First-principles data

Zr2PtS3Te3 in Cm by r²SCAN+D3(BJ) -> mean distance between the platinum site and the 3 closest atoms 2.499 angstrom